Computed values

crystal	space group	theory	calculated band gap [eV]
CsO3Cl	P21/m, #11	PBEsol+D3	5.70